Simulation summary

| Crystal | Space group | System | Method | Remark | Result |
|---|---|---|---|---|---|
| moly disilicide | I4/mmm, tetragonal | C11b structure, uniaxial compression along [100], all other stress components relaxed | RPBE | not checked against measurements; in r2SCAN an instability sets in before the peak | ideal compressive strength (first maximum of the true stress) 50.5 GPa; compressive engineering strain at peak stress 15 % |
| bare Mo(110) | - | reaction Mo(PhEt)2 → C16H19Mo* + H* (by C-H scission; Mo(PhEt)2 = bis(ethylbenzene)molybdenum) at a full inhibitor layer of bis(dimethylamino)dimethylsilane (bound by SiMe2(NMe2)2 → SiC6H17N2* + ½ H2; 2.0 per nm²), less one molecule per cell,, 1.54 nm² cell | r2SCAN+rVV10 | a spectator ligand has slipped on or left its metal | Bader charge on the reacting Mo atom in the transition state 0.00 e; Bader charge on the reacting C atom in the transition state -0.34 e; Bader charge on the reacting H atom in the transition state -0.15 e |
| Sn_Si at the Σ11 (113)[1-10] symmetric tilt grain boundary in CaF2-type CoSi$_{2}$ | - | solute at the most compressed Si site of the GB, 1 atom per 0.94 nm² | r2SCAN | not checked against measurements | segregation energy relative to a substitutional site in bulk CoSi$_{2}$ (negative = favorable segregation) 0.74 eV |
| rutile germanium(IV) oxide | - | Br atom occupying an O lattice site (Br$_\text{O}$) | r2SCAN | - | net atomic charge of Br from Bader analysis, defect charge state +1 -0.39 e |
| 4H-SiC (P63mc) at a substitutional Sn doping level of 7.6×10²⁰/cm³ (1.56% of C lattice sites) | - | ordered array of neutral impurities on hexagonal (h) sites, 4 nearest-neighbor Si, pure host's r2SCAN lattice, local symmetry 3m, spin-orbit coupling neglected | HSE06 on r2SCAN geometries | not checked against measurements; another form is close in energy, and other methods may prefer it | rms electron–impurity matrix element times supercell volume at momentum transfer 1.18 Å⁻¹, 0.00 eV from the band edge 90 eV Å³ |
| amorphous indium gallium zinc oxide with an atomic ratio of In:Ga:Zn = 3:1:2 | - | 24 Zn atoms, quenched structure 2, no defects | HSE06 on r2SCAN geometries | such values missed their lab check; a learned potential made the glass | overall mean magnitude of the ⁶⁷Zn NMR quadrupolar coupling C_Q 20.2 MHz; average absolute ⁶⁷Zn NQCC (C_Q) across the 20 sites bonded to 4 O atoms 20.1 MHz; average absolute ⁶⁷Zn NQCC (C_Q) across the 4 sites bonded to 5 O atoms 21.0 MHz |
| bare (0001) face of ruthenium | - | reaction [C2H3O2]* + Ru(chd)(CO)3 → [C2H3O2]Ru(chd)(CO)2* + CO (Ru(chd)(CO)3 = tricarbonyl(1,3-cyclohexadiene)ruthenium) at a full inhibitor layer of acetic acid (bound by AcOH → C2H3O2* + ½ H2; 7.6 per nm²), less one molecule per cell,, cell footprint 1.57 nm², gas pressure set to 10 Pa | transition-state theory on optB88-vdW//r2SCAN+rVV10 | not checked against measurements; from a constrained structure, not a true saddle; with estimated vibrations | common logarithm of the net per-site reaction rate in s⁻¹ at 150 °C, competition from other reactions ignored -24.0; common logarithm of the net per-site reaction rate in s⁻¹ at 250 °C, competition from other reactions ignored -20.2; common logarithm of the net per-site reaction rate in s⁻¹ at 350 °C, competition from other reactions ignored -17.5 |
| coincidence interface of Rh(111) with N-terminated WC-type TaN(0001) | - | near-coincidence 16:13 cell, rotated through 13.9°, TaN layer under 1.5% and 1.5% in-plane strain | r2SCAN+rVV10 | the same calculation in r2SCAN missed its lab check; an idealized interface; the parted face is only metastable | W$_{adh}$ 3.34 J m-2 |
| a stack of Al2O3 on Al0.25Ga0.75N(0001) | - | interface 1, the Ga face, (0001), of Al0.25Ga0.75N against Al2O3 | HSE06 | one small model of the interface; this method missed its lab check | energy by which the VBM of amorphous Al$_{2}$O$_{3}$ lies below the VBM of Al$_{0.25}$Ga$_{0.75}$N 0.23 eV; conduction band offset, E$_{C}$(a-Al$_{2}$O$_{3}$) − E$_{C}$(Al$_{0.25}$Ga$_{0.75}$N) 1.50 eV |
| Ga adatom on free-standing 1H-WSe$_{2}$ monolayer with a W monovacancy | - | - | r2SCAN+rVV10 | not checked against measurements; the atom falls into the opening, which then holds it; a hop in from further out wasn't calculated; leaving the opening costs more | through-layer migration barrier for an atom landing on the upper face, relative to its landing site 0.00 eV; through-layer migration barrier for an atom landing on the lower face, relative to its landing site 0.00 eV |
| CH3C(CH2)CH2 adsorbed on N/Ti-terminated TiN(100) | - | - | r2SCAN+rVV10//rev-vdW-DF2 | the same calculation in rev-vdW-DF2 missed its lab check | ΔE$_{f}$ [CH$_{4}$(g)/H$_{2}$(g) reference] 3.04 eV |
| AlMe3 adsorbed on bare 4H-SiC(11-20) | - | coverage 0.93 × 10¹⁴ cm⁻², molecular state | HSE06-D3//r2SCAN+rVV10 | the same calculation in r2SCAN+rVV10 missed its lab check; counts from the monomer, though the vapour can be largely dimers | adsorption energy, negative when adsorption is favourable -3.58 eV |
| H⁺ bonded to N at the 180° (10-10) domain wall in wurtzite AlN | - | zigzag inversion domain boundary (IDB*), charge state q = +1, one defect per 93 Å² of wall, planar wall motion | LDA on r2SCAN+rVV10 geometries | not checked against measurements | pristine-wall migration barrier for the same area of wall 2.976 eV |
| PH* on Rh(211) | - | - | r2SCAN+rVV10//rev-vdW-DF2 | the same calculation in rev-vdW-DF2 missed its lab check; the slab's lower magnetic state isn't used | ΔE$_{f}$ [PH$_{3}$(g)/H$_{2}$(g) reference] -3.31 eV |
| borophosphosilicate glass (BPSG) with 3 B and 2 P atoms per 14 Si atoms (Si$_{28}$B$_{6}$P$_{4}$O$_{75}$ cell) | - | reaction Si-O + H2 → Si-H + H-O of one molecule with one Si-O bond, breaking one 1.6 Å bond, chosen for its low saddle-point energy, between an attacked Si with 4 O ligands and a leaving O linking 2 Si at an angle of 149° | PBE0-D3(BJ) on r2SCAN+rVV10 geometries | the same calculation in r2SCAN+rVV10 missed its lab check on reaction energies; the glass is a bond-switching model | energy of the product minus that of the free molecule plus the empty glass 0.81 eV |
| hydroxylated bixbyite In2O3(111), with 3.4 bridging OH per nm² | - | band of the bend of OH bonded to two In (3 modes per cell), 1.8 nm² cell | PBEsol | not checked against measurements; rough, from few k-points | sum of the two in-plane components of the infrared intensity per cell 150 km/mol |
| quartz (silicon(IV) oxide) | P3$_{2}$21, trigonal | vacancy-Li pair (V$_\text{Si}$–Li$_\text{i}$), charge -2, spin 1/2, about C1 symmetry, nucleus: Si with 4 O at 1.59 to 1.65 Å, 3.59 Å from the atom with the most spin | r2SCAN on HSE06 geometries | HSE06, which gave the structure, may spread the hole too far; the isotropic part lacks core polarization | Fermi-contact hyperfine coupling a for silicon-29 1.83 MHz; A$_{dip}$(²⁹Si) (A∥ = A$_{iso}$ + 2A_dip) -3.61 MHz |
| the aqueous cleavage of the Si-N bond of Si(NH2)2F-NHSiH3 (a cluster model of silicon nitride) by F⁻ | - | 4 further explicit waters, etchant at 1 mol/L, a second alternative to the lowest path found, associative path | ωB97M-V/SMD//B3LYP-D4 | this method missed its lab check; ωB97M-V's Si-N barriers are far below those from measured etch rates | ΔG‡ at 25 °C (maximum rise in G from the reactants or any prior minimum) 81.3 kJ mol⁻¹ |
| cadmium monosulfide | P6$_{3}$mc, hexagonal | slip along [0001] on the (10-10) plane, cut between adjacent atomic planes with a spacing of 2.40 Å | PBEsol on r2SCAN geometries | not checked against measurements; a relaxation didn't converge; the crystal came apart on this path, so it's no barrier to slip | γ$_{us}$ (normal relaxation only) 1155 mJ/m² |
| gas-phase dissociative electron attachment e⁻ + pyrimidine → C4H3N2 (SMILES [c]1cncnc1) + H⁻ | - | - | ωB97M-V//ωB97X-D3(BJ) | not checked against measurements | 0 K thermochemical limit for the reaction 4.17 eV |
| Si-O bond-breaking step in wet etching of low-k SiCOH (modeled by the Si(CH$_{3}$)$_{2}$F-OSiH$_{3}$ cluster) by aqueous HF$_{2}$⁻ | - | 3 additional explicit H₂O, etchant at 1 mol L⁻¹, associative reaction path | PBE0-D3(BJ)/SMD//B3LYP-D4 | this method missed its lab check | ΔG‡ at 25 °C (maximum rise in G from the reactants or any prior minimum) 66.6 kJ mol⁻¹; log10 of the pseudo-first-order Eyring rate constant per bond in s⁻¹ at 25 °C and 1 mol/L etchant 1.1 |
| isolated neutral Rh–Cs atom pair | - | head-on approach along the lowest potential curve found, at the stated c.m. energy | scalar-relativistic CCSD(T) | not checked against measurements | distance of closest approach at 1 eV 1.917 angstrom; distance of closest approach at 3 eV 1.835 angstrom; distance of closest approach at 10 eV 1.673 angstrom; distance of closest approach at 30 eV 1.472 angstrom; distance of closest approach at 100 eV 1.218 angstrom; distance of closest approach at 1000 eV 0.722 angstrom |
| alpha-diarsenic tritelluride | - | Sb atom occupying a Te lattice site (Sb$_\text{Te}$), 4i site, CN = 3 (As), mean d = 2.82 Å | DD-RSH-CAM + a hydrogenic model with r2SCAN's band mass | spin-orbit coupling matters here, and is left out; this method missed its lab check | (−/0) defect level above the top of the valence band 0.00 eV; (−/0) defect level below the bottom of the conduction band 0.61 eV |
| perovskite SrTiO3 with 1 Zr for Ti in 4 formula units | - | (111) film at 0% biaxial strain, space group P1, pseudocubic axes a ≤ b ≤ c | r2SCAN+rVV10 | not checked against measurements; for one orientation of the dopants | cell parameter a 3.941 angstrom; length of lattice vector b 3.941 angstrom; unit cell parameter c 3.981 angstrom; volume per f.u. 61.82 Å³; average cation–anion–cation bond angle between linked octahedra 167.1 °; maximum deviation of the cell angles from 90° 0.3 ° |
| the reaction 5/6 TaSi2(s) + Ta(CH3)3Cl2(g) → 7/6 SiC(s) + 11/6 TaC(s) + 1/2 SiCl4(g) + 9/2 H2(g) | - | - | optB88-vdW//rev-vdW-DF2 | this method missed its lab check, putting depositions too far uphill | electronic contribution to the reaction energy -1.38 eV; Gibbs free energy of reaction at 200 °C and 1 bar partial pressure of each gas -4.00 eV; Gibbs free energy of reaction at 300 °C and 1 bar partial pressure of each gas -4.37 eV; Gibbs free energy of reaction at 400 °C and 1 bar partial pressure of each gas -4.75 eV |
| gas-phase reaction AsHMe2 → AsMe2 + H | - | - | a collision-limit estimate on ωB97M(2)//PBE0-D3(BJ) | not checked against measurements | upper bound on log10(k∞/s⁻¹) at 200 °C -17.1; upper bound on log10(k∞/s⁻¹) at 300 °C -11.2; upper bound on log10(k∞/s⁻¹) at 400 °C -7.1 |
| bare Ir(111) | - | Si atom (in H3NSi3; bonded to H and N, and to 2 Ir of the surface; one of 2 alike) of reacted trisilylamine (split into H3NSi3 (on Ir) and 6 × H (on Ir)), coverage 0.98 per nm² | PBEsol ΔSCF on r2SCAN+rVV10 geometries | not checked against measurements; other products may be lower | ΔBE(Si 2p3/2) vs. Si bonded to 3 H and N in SiH$_{3}$(NSi$_{2}$H$_{6}$)(g) (adsorbate-free surface work function added) -1.23 eV |
| intermediate formed during Si–Ge scission of SiH(GeH$_{3}$)(SiH$_{3}$)-GeH$_{3}$ (SiGe model cluster) by OH⁻ in water | - | 3 further explicit waters, etchant at 1 mol/L, direct path with no adduct; at this point: with the bond broken and a new group on the center | B3LYP-D4/C-PCM | - | interatomic distance r(Si-Ge) for the bond to the departing group 4.127 angstrom; silicon–oxygen distance in the new bond 1.677 angstrom; ∠(new ligand–central atom–leaving group) 48 ° |
| amorphous In-Ga-Zn oxide (In:Ga:Zn = 5:1:6) | - | O atom (bonded to 4 Zn; 3.41 Å from the defect) at interstitial H (charge +1; as a hydroxyl; nearest metals Zn at 2.3 Å, In at 2.4 Å, In at 2.5 Å, Zn at 2.6 Å and In at 3.0 Å) | LAK on r2SCAN geometries | such values missed their lab check; a learned potential made the glass | ¹⁷O quadrupole coupling C_Q (eQV_zz/h) -1.64 MHz |
| alpha-hafnium diantimonide | - | at the r2SCAN equilibrium geometry, lattice constants ordered c < a < b | r2SCAN with spin–orbit coupling + Boltzmann transport with a constant mean free path | not checked against measurements | [ρ(B) − ρ(0)]/ρ(0) (orbital, B ⊥ J, mean of three axes, Bλ = 100 T nm) 3.2 %; [ρ(B) − ρ(0)]/ρ(0) (orbital, B ⊥ J, mean of three axes, Bλ = 1000 T nm) 100 %; longitudinal orbital MR ratio [ρ(B) − ρ(0)]/ρ(0) at Bℓ = 100 T nm, three-axis mean 0.77 %; longitudinal orbital MR ratio [ρ(B) − ρ(0)]/ρ(0) at Bℓ = 1000 T nm, three-axis mean 8.3 % |
| the gas-phase reaction Hf(GeH3)(NMe2)3 → Hf(NMe2)3 + GeH3 | - | - | CCSD(T)//PBE0-D3(BJ) | not checked against measurements | bond dissociation enthalpy at 298 K 307.8 kJ mol⁻¹ |
| adsorbed N(CH$_{3}$)$_{2}$ on the Ru/Si-terminated (110) surface of CsCl-type RuSi | - | simulation cell of 0.97 nm² in the surface plane | rev-vdW-DF2 | not checked against measurements; the surface itself rearranges; a forced packing, past saturation | E$_{f}$/adsorbate (mean) at 7.2 per nm², gas references CH$_{4}$, NH$_{3}$ and H$_{2}$ 2.82 eV |